Simulation summary

InGaZnO4 in a low-density amorphous state at 5.24 g/cm³, Ga atom (bonded to 4 O; 3.65 Å from the defect) at interstitial H (charge -1; as H on metal; nearest metals Zn at 1.7 Å, Zn at 1.8 Å, Zn at 2.9 Å, In at 3.0 Å and Ga at 3.6 Å) by r2SCAN meta-GGA (remark: such values missed their lab check; a learned potential made the glass; usually not the lowest form at this charge; includes a lasting rearrangement of the glass) -> C_Q (e²qQ/h) of ⁷¹Ga 5.7 MHz, EFG asymmetry parameter η 0.64